K4U3NbO12 (space group Im-3m) by r2SCAN+U → formation energy from the elements -3.1 eV atom⁻¹
Li3PuAs2 (space group P-3m1) by r²SCAN → formation energy from the elements -1.0 eV atom⁻¹
PdBaCsO3 (space group No. 12) by r²SCAN → formation energy from the elements -1.6 eV atom⁻¹
ZrGa2 (space group I41/amd) by r²SCAN → formation energy from the elements -0.6 eV atom⁻¹
SnAlGa (space group No. 11) by r²SCAN → formation energy from the elements 0.2 eV atom⁻¹
Hg2Ca (space group No. 191) by r²SCAN → formation energy from the elements -0.5 eV atom⁻¹; vs experimental value: Hg2Ca (phase not stated): formation enthalpy = -169 kJ/mol (298 K, Knudsen effusion mass spectrometry)
Al11RuSr (space group No. 12) by r²SCAN → formation energy from the elements -0.2 eV atom⁻¹
GaZn4 (space group No. 12) by r²SCAN → formation energy from the elements 0.0 eV atom⁻¹
USr2O4 (space group No. 55) by r2SCAN+U → formation energy from the elements -3.4 eV atom⁻¹
SrBa2B6O12 (space group No. 167) by r²SCAN → formation energy from the elements -2.9 eV atom⁻¹
RbPt(PO4)2 (space group P-3) by r²SCAN → formation energy from the elements -1.8 eV atom⁻¹
C15 Ni2Y by r²SCAN → formation energy from the elements -0.4 eV atom⁻¹
CeTl3Br7 (space group No. 8) by r2SCAN+rVV10 → formation energy from the elements -1.3 eV atom⁻¹
Mg6Sn2Si (space group Immm) by r²SCAN → formation energy from the elements -0.2 eV atom⁻¹
IrCuAgO4 (space group No. 74) by r²SCAN → formation energy from the elements -0.6 eV atom⁻¹
Sc2CHF (space group No. 156) by r²SCAN → formation energy from the elements -1.7 eV atom⁻¹
ThFr3F7 (space group No. 8) by r²SCAN → formation energy from the elements -3.6 eV atom⁻¹
Pd9Ta2Y (space group No. 123) by r²SCAN → formation energy from the elements -0.5 eV atom⁻¹
CoY5Te2 (space group No. 62) by r2SCAN+rVV10 → formation energy from the elements -0.8 eV atom⁻¹
Fe2Si2O7 (space group No. 14) by r2SCAN+U → formation energy from the elements -2.4 eV atom⁻¹
InRh5Sc2B2 (space group No. 127) by r²SCAN → formation energy from the elements -0.9 eV atom⁻¹
WCs3Cl8 (space group No. 36) by r2SCAN+U+rVV10 → formation energy from the elements -1.6 eV atom⁻¹
Al4AuCu3Y2 (space group No. 115) by r²SCAN → formation energy from the elements -0.5 eV atom⁻¹
ZrTi4N6 (space group Cmcm) by r²SCAN → formation energy from the elements -1.8 eV atom⁻¹
ScPtSi2 (space group Pnma) by r²SCAN → formation energy from the elements -0.9 eV atom⁻¹
Ga5Fe2Ti4 (space group No. 10) by r²SCAN → formation energy from the elements -0.3 eV atom⁻¹
MnGd2SbO7 (space group No. 74) by r2SCAN+U → formation energy from the elements -2.8 eV atom⁻¹
C15H12ClN3O (space group No. 2) by r2SCAN+rVV10 → formation energy from the elements 0.0 eV atom⁻¹
Li3Nd2B3O9 (space group No. 14) by r²SCAN → formation energy from the elements -2.9 eV atom⁻¹
MnRuIr2 (space group I4/mmm) by r²SCAN → formation energy from the elements -0.2 eV atom⁻¹
CrS2O8Br (space group No. 12) by r2SCAN+U+rVV10 → formation energy from the elements -1.3 eV atom⁻¹
RuAg3Cl2F6 (space group No. 12) by r²SCAN → formation energy from the elements -1.4 eV atom⁻¹